{"formula": "α-cristobalite SiO2(101) with 4.9 single silanols per nm²", "case": "band of the Si-O stretch of OH bonded to Si (mixed with the motion of the slab's own bonds; bend of OH bonded to Si; the higher in wavenumber of 2 such; 5 modes per cell) at the reacting site before the step Sn-O-H* + HfCl4 → Sn-O-HfCl3* + HCl (earlier: SnCl4 binds at O-H and loses Cl as HCl, then H2O replaces the grafted group's Cl with OH, releasing HCl (three times)), 1.6 nm² cell", "xc": "rev-vdW-DF2", "remark": "not checked against measurements", "infrared intensity I_⊥ (per cell, field perpendicular to the surface plane) [km/mol]": 140}